{"formula": "a-SiO2 with 4.1 Si-CH3 groups/nm²", "case": "etch step (*O)2Si(CH3)2 + HF(g) → (*O)SiF(CH3)2 + *OH (HF breaking the Si-O back bond), at the Si atom initially bonded to two O (1.64, 1.65 Å) and two C (1.84, 1.85 Å), 1.65 Å bond cleaved, 1.45 nm² surface cell", "xc": "transition-state theory on HSE06-D3(BJ)//r²SCAN+rVV10 with a ωB97M-V cluster correction", "remark": "r2SCAN+rVV10 missed its lab check on barriers; may include the release of crowding strain; one patch of a glass that a learned potential made; one site of one small amorphous model", "log10 of the rate of crossing the barrier in s⁻¹ (from the gas at 1 Torr, per free site, 25 °C)": -15.0, "log10 of the rate of crossing the barrier in s⁻¹ (from the gas at 1 Torr, per free site, 250 °C)": -7.5, "log10 of the rate of crossing the barrier in s⁻¹ (from the gas at 1 Torr, per free site, 600 °C)": -3.5, "log10 of the rate constant of crossing the barrier in s⁻¹ (from the adsorbed state, 25 °C)": -11.6, "log10 of the rate constant of crossing the barrier in s⁻¹ (from the adsorbed state, 250 °C)": -1.7, "log10 of the rate constant of crossing the barrier in s⁻¹ (from the adsorbed state, 600 °C)": 3.6}